Relaxed structures from a DFT study of Ar at the Σ9 (114)[1-10] symmetric tilt grain boundary in bcc Mo

They can include metastable forms and reference structures, such as a clean host or a free molecule. Learned potentials proposed many of the starting structures, and made any amorphous part.

A periodic cell (1 Ar and 143 Mo atoms), relaxed in r2SCAN with the first 20 atoms held:
144
Lattice="8.9117 0 0 0 9.4523 0 0 0 27.2938" pbc="T T T"
Mo 1.114 3.699 0.082
Mo 5.57 3.699 0.082
Mo 3.342 8.425 0.082
Mo 7.798 8.425 0.082
Mo 1.114 1.07 0.304
Mo 5.57 1.07 0.304
Mo 3.342 5.796 0.304
Mo 7.798 5.796 0.304
Mo 3.342 3.192 1.466
Mo 7.798 3.192 1.466
Mo 1.114 7.918 1.466
Mo 5.57 7.918 1.466
Mo 3.342 0.528 25.355
Mo 7.798 0.528 25.355
Mo 1.114 5.255 25.355
Mo 5.57 5.255 25.355
Mo 3.342 3.078 26.033
Mo 7.798 3.078 26.033
Mo 1.114 7.804 26.033
Mo 5.57 7.804 26.033
Mo 3.343 0.625 2.083
Mo 7.798 0.624 2.084
Mo 1.114 5.35 2.081
Mo 5.57 5.351 2.081
Mo 1.116 2.659 2.858
Mo 5.572 2.658 2.856
Mo 3.342 7.385 2.854
Mo 7.8 7.385 2.854
Mo 1.116 0.059 3.55
Mo 5.571 0.057 3.552
Mo 3.345 4.784 3.551
Mo 7.799 4.784 3.551
Mo 3.343 2.125 4.341
Mo 7.799 2.125 4.341
Mo 1.115 6.854 4.343
Mo 5.571 6.851 4.342
Mo 5.571 4.248 5.038
Mo 1.116 4.251 5.037
Mo 3.345 8.976 5.04
Mo 7.799 8.976 5.04
Mo 1.116 1.613 5.809
Mo 5.572 1.617 5.801
Mo 3.346 6.344 5.8
Mo 7.797 6.344 5.8
Mo 3.344 3.728 6.513
Mo 7.8 3.728 6.512
Mo 1.115 8.452 6.514
Mo 5.571 8.452 6.517
Mo 3.342 1.081 7.307
Mo 7.8 1.082 7.307
Mo 1.115 5.812 7.303
Mo 5.571 5.809 7.313
Mo 1.115 3.2 7.997
Mo 5.571 3.194 8.006
Mo 3.336 7.923 8.01
Mo 7.805 7.923 8.011
Mo 1.115 0.569 8.788
Mo 5.57 0.561 8.755
Mo 3.338 5.298 8.753
Mo 7.804 5.298 8.754
Mo 3.349 2.687 9.475
Mo 7.793 2.688 9.476
Mo 1.115 7.411 9.478
Mo 5.571 7.407 9.486
Mo 1.116 4.758 10.242
Mo 3.344 0.009 10.267
Mo 7.799 0.009 10.267
Mo 5.572 4.747 10.293
Mo 1.115 2.121 10.93
Mo 5.572 2.12 10.959
Mo 3.338 6.877 10.971
Mo 7.807 6.878 10.972
Mo 3.4 4.188 11.652
Mo 7.744 4.189 11.653
Mo 5.572 8.902 11.686
Mo 1.117 8.911 11.776
Mo 3.39 1.587 12.341
Mo 7.755 1.586 12.34
Mo 1.118 6.412 12.368
Mo 5.572 6.374 12.381
Mo 5.574 0.979 13.731
Mo 1.117 1.089 13.736
Ar 1.117 3.623 13.725
Mo 3.39 5.775 13.742
Mo 7.757 5.775 13.742
Mo 5.564 3.595 13.808
Mo 3.311 8.369 13.899
Mo 7.826 8.366 13.901
Mo 1.116 6.319 15.143
Mo 5.571 6.3 15.111
Mo 3.388 1.531 15.15
Mo 7.754 1.531 15.15
Mo 1.114 8.832 15.68
Mo 3.396 4.125 15.827
Mo 7.745 4.124 15.827
Mo 5.57 8.829 15.775
Mo 5.57 2.048 16.533
Mo 3.336 6.794 16.533
Mo 7.804 6.794 16.533
Mo 1.115 2.058 16.551
Mo 5.571 4.662 17.199
Mo 3.341 9.386 17.214
Mo 7.799 9.385 17.214
Mo 1.114 4.674 17.261
Mo 3.349 2.604 18.024
Mo 7.792 2.604 18.024
Mo 1.114 7.326 18.021
Mo 5.571 7.325 18.008
Mo 1.114 0.48 18.691
Mo 5.57 0.472 18.724
Mo 3.337 5.21 18.741
Mo 7.804 5.21 18.741
Mo 1.115 3.104 19.489
Mo 5.571 3.101 19.481
Mo 3.336 7.834 19.48
Mo 7.804 7.834 19.48
Mo 3.341 0.992 20.186
Mo 7.8 0.992 20.186
Mo 1.114 5.723 20.195
Mo 5.571 5.718 20.18
Mo 3.343 3.636 20.989
Mo 7.799 3.636 20.989
Mo 1.115 8.361 20.984
Mo 5.571 8.361 20.979
Mo 1.114 1.517 21.681
Mo 5.571 1.52 21.687
Mo 3.345 6.25 21.694
Mo 7.795 6.25 21.695
Mo 1.115 4.144 22.441
Mo 5.57 4.143 22.441
Mo 3.344 8.872 22.438
Mo 7.798 8.872 22.438
Mo 3.342 2.021 23.156
Mo 7.798 2.021 23.156
Mo 5.57 6.75 23.153
Mo 1.114 6.751 23.153
Mo 3.344 4.684 23.946
Mo 7.798 4.684 23.946
Mo 1.115 9.41 23.945
Mo 5.571 9.408 23.942
Mo 1.115 2.559 24.651
Mo 5.571 2.558 24.653
Mo 3.343 7.285 24.656
Mo 7.799 7.285 24.656

A periodic cell (1 Ar and 143 Mo atoms), relaxed in r2SCAN with the first 20 atoms held:
144
Lattice="8.9117 0 0 0 9.4523 0 0 0 27.2938" pbc="T T T"
Mo 1.114 3.699 0.082
Mo 5.57 3.699 0.082
Mo 3.342 8.425 0.082
Mo 7.798 8.425 0.082
Mo 1.114 1.07 0.304
Mo 5.57 1.07 0.304
Mo 3.342 5.796 0.304
Mo 7.798 5.796 0.304
Mo 3.342 3.192 1.466
Mo 7.798 3.192 1.466
Mo 1.114 7.918 1.466
Mo 5.57 7.918 1.466
Mo 3.342 0.528 25.355
Mo 7.798 0.528 25.355
Mo 1.114 5.255 25.355
Mo 5.57 5.255 25.355
Mo 3.342 3.078 26.033
Mo 7.798 3.078 26.033
Mo 1.114 7.804 26.033
Mo 5.57 7.804 26.033
Mo 3.342 0.622 2.083
Mo 7.798 0.622 2.083
Mo 1.113 5.348 2.08
Mo 5.571 5.348 2.08
Mo 1.115 2.654 2.857
Mo 5.571 2.654 2.857
Mo 3.342 7.38 2.857
Mo 7.799 7.381 2.855
Mo 1.114 0.052 3.553
Mo 5.572 0.052 3.553
Mo 3.343 4.778 3.551
Mo 7.799 4.779 3.551
Mo 3.343 2.117 4.338
Mo 7.799 2.119 4.338
Mo 1.115 6.846 4.335
Mo 5.571 6.846 4.335
Mo 1.117 4.241 5.035
Mo 5.569 4.241 5.035
Mo 3.344 8.966 5.04
Mo 7.799 8.967 5.04
Mo 1.114 1.605 5.806
Mo 5.571 1.605 5.806
Mo 3.343 6.334 5.805
Mo 7.798 6.334 5.804
Mo 3.343 3.715 6.513
Mo 7.799 3.716 6.515
Mo 1.116 8.443 6.518
Mo 5.569 8.443 6.519
Mo 3.343 1.067 7.298
Mo 7.798 1.066 7.301
Mo 1.117 5.801 7.287
Mo 5.568 5.802 7.288
Mo 1.113 3.177 8.001
Mo 5.572 3.177 8.001
Mo 3.343 7.905 8.011
Mo 7.799 7.906 8.01
Mo 1.111 0.539 8.785
Mo 5.574 0.539 8.786
Mo 3.342 5.272 8.771
Mo 7.798 5.273 8.764
Mo 3.343 2.651 9.469
Mo 7.798 2.659 9.473
Mo 1.111 7.389 9.481
Mo 5.574 7.389 9.481
Mo 1.11 4.747 10.229
Mo 5.576 4.746 10.229
Mo 3.343 0 10.26
Mo 7.798 0.01 10.284
Mo 1.114 2.127 10.957
Mo 5.571 2.127 10.957
Mo 3.343 6.863 10.976
Mo 7.799 6.868 10.961
Mo 3.343 4.162 11.71
Mo 7.8 4.172 11.673
Mo 1.105 8.889 11.762
Mo 5.583 8.889 11.764
Mo 3.344 1.535 12.355
Mo 7.8 1.626 12.388
Mo 1.099 6.302 12.367
Mo 5.588 6.302 12.368
Mo 1.273 3.704 13.266
Mo 5.412 3.705 13.273
Mo 3.342 8.42 13.443
Mo 7.798 8.364 13.498
Mo 7.799 5.765 13.737
Mo 1.113 1.092 13.768
Mo 5.577 1.093 13.77
Mo 3.345 5.804 13.769
Mo 3.343 1.604 15.116
Mo 1.143 6.365 15.142
Mo 5.548 6.362 15.143
Mo 7.8 1.314 15.19
Ar 7.82 3.812 15.235
Mo 3.345 4.155 15.79
Mo 1.139 8.855 15.779
Mo 5.548 8.856 15.78
Mo 3.343 6.84 16.509
Mo 7.8 6.827 16.505
Mo 1.148 2.053 16.571
Mo 5.54 2.055 16.569
Mo 1.131 4.705 17.248
Mo 5.556 4.703 17.244
Mo 3.343 9.408 17.227
Mo 7.798 9.358 17.26
Mo 3.344 2.609 18.011
Mo 7.799 2.578 18.036
Mo 1.116 7.337 18.02
Mo 5.57 7.336 18.02
Mo 1.129 0.481 18.739
Mo 5.557 0.482 18.739
Mo 3.343 5.212 18.702
Mo 7.798 5.21 18.706
Mo 1.117 3.124 19.486
Mo 5.568 3.124 19.485
Mo 3.342 7.833 19.479
Mo 7.799 7.839 19.489
Mo 3.342 1.002 20.191
Mo 7.798 1.01 20.18
Mo 1.106 5.73 20.201
Mo 5.579 5.73 20.2
Mo 3.343 3.645 20.975
Mo 7.799 3.644 20.987
Mo 1.11 8.373 20.99
Mo 5.575 8.373 20.99
Mo 1.116 1.533 21.691
Mo 5.57 1.533 21.69
Mo 3.343 6.251 21.674
Mo 7.798 6.251 21.678
Mo 1.114 4.154 22.443
Mo 5.572 4.153 22.443
Mo 3.343 8.876 22.441
Mo 7.798 8.875 22.445
Mo 7.798 2.026 23.149
Mo 3.342 2.029 23.152
Mo 1.117 6.752 23.159
Mo 5.568 6.751 23.16
Mo 3.343 4.683 23.943
Mo 7.799 4.684 23.943
Mo 1.116 9.415 23.948
Mo 5.57 9.415 23.947
Mo 3.342 7.284 24.65
Mo 7.799 7.285 24.647
Mo 1.115 2.56 24.657
Mo 5.572 2.56 24.657

A periodic cell (1 Ar and 143 Mo atoms), relaxed in r2SCAN with the first 20 atoms held:
144
Lattice="8.9117 0 0 0 9.4523 0 0 0 27.2938" pbc="T T T"
Mo 1.114 3.699 0.082
Mo 5.57 3.699 0.082
Mo 3.342 8.425 0.082
Mo 7.798 8.425 0.082
Mo 1.114 1.07 0.304
Mo 5.57 1.07 0.304
Mo 3.342 5.796 0.304
Mo 7.798 5.796 0.304
Mo 3.342 3.192 1.466
Mo 7.798 3.192 1.466
Mo 1.114 7.918 1.466
Mo 5.57 7.918 1.466
Mo 3.342 0.528 25.355
Mo 7.798 0.528 25.355
Mo 1.114 5.255 25.355
Mo 5.57 5.255 25.355
Mo 3.342 3.078 26.033
Mo 7.798 3.078 26.033
Mo 1.114 7.804 26.033
Mo 5.57 7.804 26.033
Mo 3.342 0.622 2.084
Mo 7.798 0.625 2.078
Mo 1.115 5.351 2.081
Mo 5.569 5.35 2.082
Mo 1.114 2.655 2.853
Mo 5.571 2.655 2.853
Mo 3.343 7.381 2.86
Mo 7.798 7.381 2.862
Mo 1.115 0.057 3.548
Mo 5.57 0.057 3.549
Mo 3.342 4.778 3.553
Mo 7.798 4.779 3.552
Mo 3.341 2.123 4.342
Mo 7.798 2.12 4.345
Mo 1.116 6.846 4.336
Mo 5.567 6.846 4.335
Mo 1.113 4.246 5.034
Mo 5.571 4.246 5.034
Mo 3.342 8.97 5.038
Mo 7.798 8.97 5.032
Mo 1.115 1.616 5.801
Mo 5.568 1.616 5.801
Mo 3.341 6.332 5.818
Mo 7.798 6.331 5.812
Mo 3.341 3.723 6.524
Mo 7.797 3.721 6.513
Mo 1.109 8.45 6.507
Mo 5.573 8.448 6.506
Mo 3.341 1.075 7.299
Mo 7.796 1.083 7.308
Mo 1.105 5.803 7.29
Mo 5.576 5.803 7.288
Mo 1.114 3.196 8.002
Mo 5.567 3.197 8.002
Mo 3.34 7.906 8.008
Mo 7.796 7.91 7.996
Mo 1.126 0.546 8.751
Mo 5.554 0.547 8.751
Mo 3.341 5.275 8.79
Mo 7.797 5.276 8.786
Mo 7.797 2.635 9.457
Mo 3.34 2.666 9.483
Mo 1.114 7.392 9.474
Mo 5.568 7.394 9.473
Mo 1.125 4.758 10.243
Mo 5.554 4.76 10.238
Mo 7.797 9.411 10.221
Mo 3.34 0.009 10.258
Mo 1.144 2.103 10.921
Mo 5.538 2.099 10.918
Mo 3.341 6.888 10.981
Mo 7.797 6.877 10.985
Mo 3.342 4.192 11.693
Mo 1.138 8.895 11.7
Mo 5.545 8.895 11.701
Ar 7.766 3.832 12.243
Mo 7.799 1.337 12.305
Mo 3.342 1.637 12.378
Mo 1.14 6.397 12.352
Mo 5.545 6.401 12.351
Mo 1.113 1.083 13.72
Mo 5.573 1.084 13.72
Mo 3.342 5.794 13.719
Mo 7.802 5.766 13.749
Mo 3.342 8.405 14.039
Mo 7.796 8.354 14.002
Mo 1.273 3.688 14.208
Mo 5.409 3.685 14.221
Mo 3.34 1.506 15.136
Mo 7.798 1.597 15.103
Mo 1.098 6.272 15.122
Mo 5.585 6.27 15.123
Mo 1.103 8.853 15.726
Mo 5.58 8.853 15.724
Mo 3.341 4.125 15.778
Mo 7.798 4.135 15.811
Mo 1.112 2.082 16.533
Mo 5.571 2.082 16.534
Mo 3.342 6.817 16.516
Mo 7.797 6.823 16.529
Mo 3.342 9.404 17.228
Mo 7.797 9.414 17.207
Mo 1.108 4.696 17.259
Mo 5.576 4.697 17.261
Mo 3.343 2.598 18.024
Mo 7.798 2.606 18.02
Mo 1.11 7.337 18.012
Mo 5.574 7.336 18.012
Mo 1.111 0.48 18.706
Mo 5.573 0.48 18.706
Mo 3.341 5.212 18.721
Mo 7.798 5.215 18.726
Mo 1.112 3.11 19.486
Mo 5.572 3.11 19.486
Mo 3.342 7.839 19.477
Mo 7.798 7.839 19.477
Mo 3.342 0.999 20.193
Mo 7.798 0.998 20.191
Mo 1.117 5.733 20.203
Mo 5.567 5.733 20.204
Mo 3.342 3.642 20.985
Mo 7.799 3.643 20.983
Mo 1.117 8.37 20.98
Mo 5.569 8.37 20.98
Mo 1.114 1.527 21.686
Mo 5.57 1.526 21.687
Mo 3.342 6.256 21.688
Mo 7.798 6.255 21.689
Mo 1.117 4.151 22.442
Mo 5.569 4.151 22.442
Mo 3.342 8.877 22.438
Mo 7.799 8.878 22.438
Mo 3.342 2.026 23.157
Mo 7.798 2.027 23.157
Mo 1.114 6.755 23.159
Mo 5.57 6.756 23.159
Mo 3.343 4.686 23.944
Mo 7.798 4.687 23.944
Mo 1.114 9.412 23.943
Mo 5.572 9.411 23.943
Mo 1.115 2.56 24.651
Mo 5.571 2.56 24.652
Mo 3.343 7.287 24.652
Mo 7.799 7.286 24.655

A periodic cell (1 Ar and 144 Mo atoms), relaxed in r2SCAN with the first 20 atoms held:
145
Lattice="8.9117 0 0 0 9.4523 0 0 0 27.2938" pbc="T T T"
Mo 1.114 3.699 0.082
Mo 5.57 3.699 0.082
Mo 3.342 8.425 0.082
Mo 7.798 8.425 0.082
Mo 1.114 1.07 0.304
Mo 5.57 1.07 0.304
Mo 3.342 5.796 0.304
Mo 7.798 5.796 0.304
Mo 3.342 3.192 1.466
Mo 7.798 3.192 1.466
Mo 1.114 7.918 1.466
Mo 5.57 7.918 1.466
Mo 3.342 0.528 25.355
Mo 7.798 0.528 25.355
Mo 1.114 5.255 25.355
Mo 5.57 5.255 25.355
Mo 3.342 3.078 26.033
Mo 7.798 3.078 26.033
Mo 1.114 7.804 26.033
Mo 5.57 7.804 26.033
Mo 3.342 0.622 2.077
Mo 7.798 0.623 2.076
Mo 1.114 5.349 2.075
Mo 5.57 5.35 2.072
Mo 1.116 2.654 2.848
Mo 5.571 2.654 2.846
Mo 3.343 7.38 2.843
Mo 7.799 7.378 2.845
Mo 1.115 0.053 3.541
Mo 5.571 0.054 3.54
Mo 3.344 4.781 3.543
Mo 7.799 4.78 3.54
Mo 3.342 2.122 4.328
Mo 7.8 2.12 4.327
Mo 1.115 6.846 4.331
Mo 5.571 6.847 4.327
Mo 1.115 4.245 5.025
Mo 5.571 4.245 5.022
Mo 3.343 8.97 5.027
Mo 7.8 8.971 5.022
Mo 1.114 1.61 5.789
Mo 5.572 1.61 5.781
Mo 3.344 6.338 5.782
Mo 7.8 6.338 5.784
Mo 3.342 3.717 6.497
Mo 7.801 3.72 6.497
Mo 1.117 8.445 6.498
Mo 5.571 8.445 6.493
Mo 3.342 1.076 7.279
Mo 7.801 1.071 7.282
Mo 1.12 5.8 7.289
Mo 5.565 5.8 7.28
Mo 1.114 3.188 7.986
Mo 5.571 3.185 7.974
Mo 3.338 7.913 7.992
Mo 7.804 7.908 7.977
Mo 5.569 0.556 8.728
Mo 3.333 5.287 8.728
Mo 7.799 5.29 8.727
Mo 1.119 0.559 8.751
Mo 7.802 2.663 9.446
Mo 5.575 7.405 9.446
Mo 3.351 2.663 9.452
Mo 1.109 7.398 9.46
Mo 7.801 0.002 10.224
Mo 5.575 4.755 10.224
Mo 3.348 9.45 10.215
Mo 1.12 4.747 10.253
Mo 5.563 2.125 10.931
Mo 1.13 2.122 10.954
Mo 3.339 6.875 10.958
Mo 7.797 6.886 10.95
Mo 7.727 4.222 11.535
Mo 3.409 4.21 11.623
Mo 1.126 8.886 11.695
Mo 5.57 8.9 11.66
Mo 3.39 1.534 12.33
Mo 7.756 1.466 12.287
Mo 5.57 6.397 12.343
Mo 1.089 6.372 12.367
Mo 1.144 0.971 13.718
Mo 5.587 1.018 13.718
Ar 8.594 3.496 13.738
Mo 2.058 3.612 13.732
Mo 7.665 5.847 13.745
Mo 3.368 5.864 13.736
Mo 5.218 3.644 13.761
Mo 7.797 8.342 13.998
Mo 3.338 8.438 14.02
Mo 1.095 6.298 15.139
Mo 3.389 1.505 15.157
Mo 7.752 1.457 15.193
Mo 5.564 6.326 15.155
Mo 1.12 8.828 15.769
Mo 5.567 8.84 15.799
Mo 3.399 4.16 15.86
Mo 7.721 4.174 15.946
Mo 1.123 2.068 16.52
Mo 5.558 2.07 16.548
Mo 3.337 6.801 16.552
Mo 7.794 6.806 16.562
Mo 7.797 9.395 17.241
Mo 1.12 4.675 17.251
Mo 5.569 4.681 17.273
Mo 3.345 9.389 17.259
Mo 3.348 2.589 18.047
Mo 1.107 7.326 18.033
Mo 5.571 7.33 18.047
Mo 7.798 2.593 18.05
Mo 1.114 0.482 18.722
Mo 5.569 0.477 18.744
Mo 3.331 5.212 18.769
Mo 7.797 5.212 18.77
Mo 1.112 3.103 19.494
Mo 5.569 3.1 19.506
Mo 3.336 7.832 19.499
Mo 7.802 7.829 19.51
Mo 3.34 0.995 20.211
Mo 7.8 0.99 20.207
Mo 1.117 5.718 20.207
Mo 5.564 5.718 20.213
Mo 3.34 3.632 21.003
Mo 7.799 3.635 21.003
Mo 1.115 8.364 20.995
Mo 5.569 8.364 21
Mo 1.112 1.519 21.699
Mo 5.57 1.52 21.706
Mo 3.341 6.252 21.711
Mo 7.798 6.253 21.709
Mo 3.341 8.872 22.449
Mo 1.114 4.145 22.45
Mo 5.569 4.145 22.454
Mo 7.798 8.873 22.453
Mo 3.34 2.025 23.167
Mo 7.798 2.023 23.167
Mo 1.114 6.749 23.164
Mo 5.57 6.751 23.167
Mo 3.343 4.683 23.953
Mo 7.799 4.682 23.955
Mo 1.113 9.408 23.951
Mo 5.57 9.409 23.953
Mo 1.115 2.557 24.659
Mo 5.571 2.557 24.662
Mo 3.342 7.285 24.665
Mo 7.798 7.282 24.664

A periodic cell (1 Ar and 143 Mo atoms), relaxed in r2SCAN with the first 20 atoms held:
144
Lattice="8.9117 0 0 0 9.4523 0 0 0 27.2938" pbc="T T T"
Mo 1.114 3.699 0.082
Mo 5.57 3.699 0.082
Mo 3.342 8.425 0.082
Mo 7.798 8.425 0.082
Mo 1.114 1.07 0.304
Mo 5.57 1.07 0.304
Mo 3.342 5.796 0.304
Mo 7.798 5.796 0.304
Mo 3.342 3.192 1.466
Mo 7.798 3.192 1.466
Mo 1.114 7.918 1.466
Mo 5.57 7.918 1.466
Mo 3.342 0.528 25.355
Mo 7.798 0.528 25.355
Mo 1.114 5.255 25.355
Mo 5.57 5.255 25.355
Mo 3.342 3.078 26.033
Mo 7.798 3.078 26.033
Mo 1.114 7.804 26.033
Mo 5.57 7.804 26.033
Mo 3.342 0.619 2.087
Mo 7.797 0.617 2.088
Mo 1.114 5.346 2.083
Mo 5.57 5.346 2.083
Mo 1.114 2.65 2.858
Mo 5.571 2.65 2.858
Mo 3.342 7.376 2.859
Mo 7.798 7.377 2.861
Mo 1.115 0.048 3.555
Mo 5.57 0.049 3.556
Mo 3.343 4.772 3.555
Mo 7.798 4.773 3.555
Mo 3.342 2.113 4.343
Mo 7.798 2.113 4.343
Mo 1.114 6.84 4.34
Mo 5.571 6.841 4.34
Mo 1.114 4.236 5.04
Mo 5.572 4.236 5.04
Mo 3.342 8.961 5.044
Mo 7.799 8.96 5.045
Mo 1.114 1.599 5.809
Mo 5.571 1.599 5.809
Mo 3.342 6.326 5.812
Mo 7.798 6.326 5.811
Mo 3.342 3.708 6.523
Mo 7.798 3.708 6.522
Mo 1.113 8.435 6.52
Mo 5.57 8.435 6.52
Mo 3.341 1.057 7.31
Mo 7.798 1.057 7.308
Mo 1.112 5.792 7.298
Mo 5.571 5.792 7.297
Mo 1.115 3.171 8.007
Mo 5.568 3.171 8.007
Mo 3.341 7.893 8.016
Mo 7.797 7.897 8.022
Mo 1.113 0.534 8.784
Mo 5.569 0.534 8.785
Mo 3.341 5.265 8.778
Mo 7.797 5.259 8.783
Mo 3.341 2.648 9.484
Mo 7.797 2.647 9.491
Mo 1.115 7.381 9.484
Mo 5.567 7.381 9.484
Mo 1.114 4.734 10.248
Mo 5.569 4.734 10.248
Mo 3.341 9.441 10.278
Mo 7.797 9.443 10.28
Mo 1.111 2.12 10.965
Mo 5.57 2.12 10.966
Mo 3.341 6.85 10.98
Mo 7.797 6.851 10.982
Mo 3.342 4.162 11.699
Mo 7.797 4.156 11.741
Mo 1.111 8.882 11.763
Mo 5.573 8.881 11.764
Mo 3.341 1.573 12.314
Mo 7.797 1.552 12.381
Mo 1.119 6.316 12.373
Mo 5.565 6.317 12.373
Mo 0.991 3.711 13.335
Mo 5.694 3.71 13.336
Mo 7.798 8.421 13.551
Mo 3.336 8.262 13.745
Mo 1.114 1.001 13.759
Mo 5.571 1.001 13.761
Mo 3.345 5.683 13.768
Mo 7.798 5.793 13.784
Ar 3.338 1.989 14.774
Mo 7.798 1.59 15.124
Mo 1.108 6.27 15.12
Mo 5.58 6.27 15.12
Mo 7.798 4.155 15.782
Mo 1.11 8.832 15.771
Mo 5.574 8.831 15.771
Mo 3.345 4.177 15.91
Mo 1.056 2.104 16.548
Mo 5.629 2.103 16.545
Mo 3.342 6.827 16.492
Mo 7.799 6.836 16.515
Mo 1.106 4.704 17.238
Mo 5.578 4.704 17.239
Mo 3.341 9.422 17.194
Mo 7.797 9.407 17.216
Mo 3.342 2.603 18.017
Mo 7.799 2.62 17.994
Mo 1.113 7.347 17.999
Mo 5.571 7.348 17.999
Mo 1.111 0.505 18.708
Mo 5.573 0.506 18.708
Mo 3.343 5.248 18.747
Mo 7.798 5.23 18.725
Mo 3.341 7.867 19.441
Mo 1.118 3.131 19.493
Mo 5.566 3.13 19.493
Mo 7.797 7.854 19.475
Mo 3.341 1.013 20.182
Mo 7.798 1.01 20.176
Mo 1.12 5.748 20.185
Mo 5.563 5.747 20.186
Mo 3.342 3.65 20.976
Mo 7.798 3.652 20.971
Mo 1.116 8.383 20.969
Mo 5.568 8.383 20.969
Mo 1.115 1.538 21.684
Mo 5.57 1.538 21.684
Mo 3.341 6.265 21.697
Mo 7.798 6.268 21.687
Mo 1.113 4.159 22.44
Mo 5.571 4.159 22.44
Mo 3.342 8.882 22.424
Mo 7.799 8.886 22.433
Mo 3.342 2.033 23.151
Mo 7.798 2.03 23.15
Mo 1.113 6.76 23.152
Mo 5.572 6.76 23.152
Mo 3.342 4.69 23.937
Mo 7.798 4.689 23.941
Mo 1.116 9.416 23.941
Mo 5.569 9.415 23.941
Mo 1.114 2.563 24.652
Mo 5.571 2.562 24.651
Mo 3.342 7.288 24.66
Mo 7.799 7.289 24.654

A periodic cell (1 Ar and 143 Mo atoms), relaxed in r2SCAN with the first 20 atoms held:
144
Lattice="8.9117 0 0 0 9.4523 0 0 0 27.2938" pbc="T T T"
Mo 1.114 3.699 0.082
Mo 5.57 3.699 0.082
Mo 3.342 8.425 0.082
Mo 7.798 8.425 0.082
Mo 1.114 1.07 0.304
Mo 5.57 1.07 0.304
Mo 3.342 5.796 0.304
Mo 7.798 5.796 0.304
Mo 3.342 3.192 1.466
Mo 7.798 3.192 1.466
Mo 1.114 7.918 1.466
Mo 5.57 7.918 1.466
Mo 3.342 0.528 25.355
Mo 7.798 0.528 25.355
Mo 1.114 5.255 25.355
Mo 5.57 5.255 25.355
Mo 3.342 3.078 26.033
Mo 7.798 3.078 26.033
Mo 1.114 7.804 26.033
Mo 5.57 7.804 26.033
Mo 3.342 0.625 2.089
Mo 7.798 0.624 2.089
Mo 1.115 5.352 2.081
Mo 5.57 5.351 2.082
Mo 1.115 2.658 2.859
Mo 5.571 2.659 2.859
Mo 3.344 7.386 2.852
Mo 7.798 7.386 2.856
Mo 1.116 0.058 3.557
Mo 5.571 0.058 3.557
Mo 3.343 4.786 3.559
Mo 7.799 4.784 3.556
Mo 3.343 2.126 4.345
Mo 7.798 2.125 4.346
Mo 1.113 6.853 4.343
Mo 5.571 6.854 4.343
Mo 1.113 4.253 5.038
Mo 5.572 4.252 5.038
Mo 7.799 8.978 5.046
Mo 3.342 8.974 5.055
Mo 1.115 1.619 5.809
Mo 5.569 1.619 5.809
Mo 3.343 6.346 5.796
Mo 7.799 6.349 5.805
Mo 3.342 3.728 6.522
Mo 7.798 3.728 6.528
Mo 1.117 8.458 6.531
Mo 5.567 8.459 6.53
Mo 3.342 1.086 7.309
Mo 7.798 1.082 7.315
Mo 1.12 5.82 7.306
Mo 5.563 5.821 7.306
Mo 1.116 3.203 7.994
Mo 5.565 3.203 7.994
Mo 7.797 7.926 8.014
Mo 3.341 7.939 8.052
Mo 3.341 5.313 8.746
Mo 1.11 0.569 8.784
Mo 5.571 0.57 8.784
Mo 7.797 5.295 8.766
Mo 3.341 2.661 9.473
Mo 7.797 2.676 9.501
Mo 1.111 7.403 9.497
Mo 5.571 7.402 9.497
Mo 1.108 4.759 10.248
Mo 5.576 4.758 10.249
Mo 3.342 0.022 10.291
Mo 7.798 0.008 10.27
Mo 1.058 2.154 10.942
Mo 5.63 2.155 10.943
Mo 3.342 6.878 11.005
Mo 7.798 6.885 10.976
Mo 3.342 4.212 11.578
Mo 7.799 4.195 11.701
Mo 1.104 8.869 11.71
Mo 5.58 8.87 11.709
Mo 7.8 1.625 12.371
Mo 1.106 6.303 12.376
Mo 5.579 6.304 12.377
Ar 3.34 2.01 12.708
Mo 1.109 0.993 13.731
Mo 5.58 0.991 13.731
Mo 3.342 5.676 13.721
Mo 7.799 5.784 13.706
Mo 3.337 8.259 13.79
Mo 7.797 8.409 13.932
Mo 5.7 3.696 14.149
Mo 0.982 3.695 14.151
Mo 7.797 1.521 15.113
Mo 1.118 6.279 15.12
Mo 5.565 6.279 15.12
Mo 3.342 1.537 15.17
Mo 1.109 8.838 15.722
Mo 5.573 8.84 15.722
Mo 3.341 4.121 15.786
Mo 7.797 4.116 15.75
Mo 1.113 2.071 16.526
Mo 5.569 2.071 16.527
Mo 3.342 6.798 16.515
Mo 7.798 6.801 16.512
Mo 1.115 4.679 17.244
Mo 5.568 4.678 17.244
Mo 3.341 9.388 17.206
Mo 7.797 9.391 17.208
Mo 3.342 2.592 18.008
Mo 7.798 2.59 18.005
Mo 1.116 7.325 18.009
Mo 5.567 7.325 18.009
Mo 1.114 0.471 18.706
Mo 5.569 0.472 18.706
Mo 3.341 5.203 18.715
Mo 7.797 5.197 18.711
Mo 1.115 3.1 19.481
Mo 5.568 3.101 19.481
Mo 3.342 7.824 19.472
Mo 7.798 7.827 19.466
Mo 3.342 0.986 20.181
Mo 7.798 0.986 20.184
Mo 1.111 5.72 20.195
Mo 5.572 5.72 20.194
Mo 3.342 3.633 20.974
Mo 7.798 3.633 20.977
Mo 1.114 8.36 20.979
Mo 5.571 8.36 20.979
Mo 1.114 1.518 21.685
Mo 5.57 1.519 21.684
Mo 3.342 6.246 21.681
Mo 7.798 6.246 21.683
Mo 1.114 4.145 22.439
Mo 5.571 4.145 22.438
Mo 3.343 8.87 22.435
Mo 7.798 8.87 22.434
Mo 3.342 2.022 23.152
Mo 7.797 2.022 23.153
Mo 1.113 6.75 23.155
Mo 5.571 6.749 23.156
Mo 3.342 4.68 23.94
Mo 7.799 4.679 23.94
Mo 1.115 9.409 23.94
Mo 5.57 9.408 23.941
Mo 3.343 7.282 24.65
Mo 7.798 7.284 24.649
Mo 1.116 2.556 24.654
Mo 5.57 2.557 24.653
